DFT results

We ran r²SCAN+rVV10 on the band of the O-H stretch of hydrogen-bonded OH bonded to Si (one mode per cell) at the reacting site after the step O-SiMe3* + WF6 → O-WF5* + SiMe3F (earlier: SiMe3(NMe2) binds at O-H and loses NMe2 as HNMe2) on alpha-cristobalite SiO₂ (101) surface carrying 4.9 × 10¹⁴ single silanols/cm² (lateral cell size 1.6 nm²) (remark: not checked against measurements; the product may have lower forms) and found that its IR intensity per cell with the field normal to the surface is 48 km/mol.